DFT-r2SCAN predicts that MgZn2-type ZrTc2 has an unscreened plasma frequency of 4.0 eV, a root mean square electron velocity on the Fermi surface of 0.34 ×10⁶ m/s, a total density of states at EF (spin up + spin down) of 0.86 per eV per atom, a total e–ph coupling constant of 1.19, an electron–phonon transport coupling constant λtr of 1.21 and a median phonon energy weighted by α_tr²F(ω)/ω of 15 meV.
DFT-r2SCAN gives spinel CuRh2S4 an unscreened plasma frequency of 1.9 eV, a root mean square electron velocity on the Fermi surface of 0.18 ×10⁶ m/s, a logarithmic moment ωln of the Eliashberg function of 16 meV, a ħω̄_2 of 23 meV, a λ⟨ω²⟩ of 320 meV² and a phonon energy at which the cumulative electron-phonon coupling λ(ω) reaches half its total of 15 meV.
DFT-r2SCAN gives the erbium palladium sulfide ErPd3S4 (space group #223) an unscreened plasma frequency of 2.6 eV, a root mean square electron velocity on the Fermi surface of 0.28 ×10⁶ m/s, a total density of states at EF (spin up + spin down) of 0.58 per eV per atom, a total e–ph coupling constant of 0.61, an electron–phonon transport coupling constant λtr of 0.68 and a median phonon energy weighted by α_tr²F(ω)/ω of 10 meV.
PBEsol with spin–orbit coupling predicts that C15 SrPt2 has an unscreened plasma frequency of 4.0 eV, a root mean square electron velocity on the Fermi surface of 0.40 ×10⁶ m/s, a total density of states at EF (spin up + spin down) of 0.77 per eV per atom, a total e–ph coupling constant of 0.45, an electron–phonon transport coupling constant λtr of 0.43 and a median phonon energy weighted by α_tr²F(ω)/ω of 11 meV.
DFT-r2SCAN gives the palladium indium selenide Pd5InSe (space group #123) a plasma energy ħω_p along a of 3.3 eV and an ωp (E ∥ c) of 3.6 eV.
PBEsol with spin–orbit coupling predicts that Ti7TaC8 (space group Fm-3m) has an unscreened plasma frequency of 4.3 eV, a root mean square electron velocity on the Fermi surface of 0.61 ×10⁶ m/s, a logarithmic moment ωln of the Eliashberg function of 47 meV, a ħω̄_2 of 58 meV, a λ⟨ω²⟩ of 970 meV² and a phonon energy at which the cumulative electron-phonon coupling λ(ω) reaches half its total of 66 meV.
DFT-r2SCAN predicts that the tungsten silicide WSi (space group #129) has an unscreened plasma frequency of 3.4 eV, a root mean square electron velocity on the Fermi surface of 0.60 ×10⁶ m/s, a total density of states at EF (spin up + spin down) of 0.17 per eV per atom, a total e–ph coupling constant of 0.16, an electron–phonon transport coupling constant λtr of 0.16 and a median phonon energy weighted by α_tr²F(ω)/ω of 21 meV.
DFT-r2SCAN gives the rhodium palladium germanide RhPdGe2 (space group #26) an unscreened plasma frequency of 3.6 eV, a root mean square electron velocity on the Fermi surface of 0.47 ×10⁶ m/s, a total density of states at EF (spin up + spin down) of 0.36 per eV per atom, a total e–ph coupling constant of 0.49, an electron–phonon transport coupling constant λtr of 0.58 and a median phonon energy weighted by α_tr²F(ω)/ω of 11 meV.